With GGA-PBEsol, we obtain for intermetallic Ti5WCu4 (P4/mmm) a mean density of states in a window of roughly ±0.2 eV centred on EF of 1.020 states/eV per atom, a spin polarization near the Fermi level of 0.67 % and a highest spin magnetic moment among all atomic sites of 0.592 μ_B. Calculations on C12H10N2Te2 (P1) with PET-OMAD-S+D3(BJ) (machine-learned potential) yield a V/N of 11 A^3/atom. Calculations on hafnium palladium platinum germanide (Hf2PdPtGe2) (Pmc21) (lattice fixed to that of Nb2PdPtGe2) with HSE06 yield a calculated bandgap of 0.0 eV. With HSE12s, we obtain for stannite-type Cu2HgSnTe4 (uniaxial strain ∥ [001]: +2.4%) a calculated bandgap of 0.4 eV. With PET-OMat-S (machine-learned potential), we obtain for intermetallic Mn2CoPb3 (Cmmm) a V/N of 20 A^3/atom. With r2SCAN+D3(BJ)-ATM, we obtain for C2H2N2O (Pnma) a V/N of 11 A^3/atom. With PET-OMat-S (machine-learned potential), we obtain for intermetallic VAu3 (Pm-3m) a V/N of 18 A^3/atom. With GGA-PBEsol, we obtain for Sr4AuIn3 (Pmm2) (remark: doubtful: it relaxed to a cell whose proportions differ from the given one's by over 8%) a mean density of states in a window of roughly ±0.2 eV centred on EF of 0.704 states/eV per atom, a shear modulus (VRH average) of 15.03 GPa, a Young's modulus (Voigt–Reuss–Hill average) of 38.72 GPa, a Hill-averaged Poisson ratio of 0.288, a longitudinal wave speed cL in a polycrystal of 2.981 km s⁻¹ and a polycrystalline transverse sound velocity of 1.627 km s⁻¹. Calculations on Ga4C3 (R-3m) with SevenNet-0 (machine-learned potential) yield a bulk modulus K of 158 GPa. Calculations on intermetallic MgZrAu (P4/nmm) with GGA-PBEsol yield a mean density of states in a window of roughly ±0.2 eV centred on EF of 0.351 states/eV per atom, a shear modulus (VRH average) of 40.67 GPa, a Young's modulus (Voigt–Reuss–Hill average) of 103.3 GPa, a c11 of 127.7 GPa, a c12 of 63.92 GPa and a c13 of 60.81 GPa. Calculations on Lu2Cu2SrPbS6 (Amm2) with HISS yield a calculated direct gap Eg,dir of 3.126 eV and an orientationally averaged effective hole mass (harmonic average) of 1.529 mₑ. With r2SCAN+SOC, we obtain for intermetallic TaV7 (I4/mmm) (under +4.5% shear between [001] and [100]) a mean density of states in a window of roughly ±0.2 eV centred on EF of 1.659 states/eV per atom.